{"formula": "HfCl2", "sg": "P63/mmc", "xc": "r²SCAN+rVV10", "calculated band gap [eV]": 1.02}
{"formula": "Al2Mg3SrSi2O10F2", "sg": "C2, #5", "xc": "HSE06 hybrid DFT", "calculated band gap [eV]": 6.86}